Calculations on Cr₂AlC (0001)/InGaN₂ (010) [wurtzite (10-10)] with r2SCAN+rVV10 with HSE06 band edges (remark: this method failed a lab check: a barrier's change between two metals on one substrate) yield an electron barrier of -0.17 eV and a hole barrier of 1.76 eV.